Within B3LYP-D4/C-PCM with 12 explicit outer waters, aqueous-phase [WO₂F₂(H₂O)₂] (S = 0 state in an octahedral environment) is found to have an average first-shell W–F distance of 1.915 Å, a mean bond length ⟨W–O_oxo⟩ of 1.739 Å, a mean W–O(aqua) distance of 2.222 Å, a number of H-bonds donated by the solute to the outer waters of 4 and a H-bond count with outer waters (solute as acceptor) of 3.